Simulation summary

r2SCAN+D4 run on ClHf2IN2 (Pmmn) finished: ρ = 6.96 g/cm³
HSE06+D3 run on PbSe2Tl2 (P-3m1) finished: theoretical energy band gap = 0.0 eV
r2SCAN+rVV10 run on AgPd5Te2 (I4/mmm) finished: ρ = 9.59 g/cm³, energy relative to competing phases = 88 meV per atom, atomization energy per atom = 3.99 eV per atom, electronic density of states at the Fermi level N(EF) = 0.76 per eV per atom
r2SCAN run on InPd2Pr (P6_3/mmc) finished: ρ = 9.02 g/cm³, energy relative to competing phases = -18 meV per atom, electronic density of states at the Fermi level N(EF) = 0.51 per eV per atom